Computed values

| Formula | Symmetry | System | Method | Remark | Principal ¹⁹³Ir hyperfine coupling constant (smallest in magnitude) [MHz] | Intermediate-magnitude principal value of the ¹⁹³Ir hyperfine tensor [MHz] | Principal value of A(¹⁹³Ir) with the largest magnitude [MHz] |
|---|---|---|---|---|---|---|---|
| monoclinic ZrO2 | P21/c | Ir on Zr's site, charge +1, spin 1, about C1 symmetry, nucleus: Ir with 6 O at 1.85 to 2.05 Å, part of the defect and with the most spin | HSE06 | transition-metal guests' couplings missed their lab check; the ground state is unsure; much of the isotropic part may be the PAW potential's error; the PAW potential made test molecules' isotropic parts too large; the orbital term is left out, and may be large; the isotropic part lacks core polarization; in a test radical the isotropic part was over 25% off the all-electron value | -52.5 | -86.5 | -89.5 |